Crystal & Space group & Method & Average distance from the Hf site to its 6 nearest neighbors [angstrom] \\
\hline
monoclinic Li$_{2}$HfO$_{3}$ & #15 & PBE & 2.090 \\
ZrHfO4 & C2/m & PBEsol & 2.082 \\